| Crystal | Space group | Case | Theory | Result |
|---|---|---|---|---|
| GaAl3N4 | P3m1 | +0.8% uniaxial strain along [0001] | PET-MAD-S 1.6+D3(BJ) (machine-learned potential) | strain energy per atom 0.683 meV/atom; uniaxial stress (tension positive) 2.650 GPa |
| Mo2S3Se | P21/m | -1.2% biaxial strain in the (001) plane | LDA | strain energy per atom 4.642 meV/atom; half-trace of the in-plane stress tensor (compression negative) -3.568 GPa |